Calculated properties

We ran r²SCAN+rVV10 on LaNpCl6 (space group P-6) and found that its formation energy per atom is -2.68 eV atom⁻¹.